Simulation summary

compound	system	method	remark	ε11^S (static, ⊥ c)	c-axis static dielectric constant, strain-clamped
lanthanum-doped wurtzite Al0.75Sc0.25N (8.33% of cation sites)	(0001) film at -1% biaxial strain, one quasi-random Al32Sc12La4N48 cell	GGA-PBEsol	not checked against measurements	11.38	15.23
lutetium-doped wurtzite AlN (16.7% of cation sites)	(0001) film at -3% biaxial strain, one quasi-random Al40Lu8N48 cell	r²SCAN	not checked against measurements	8.32	9.86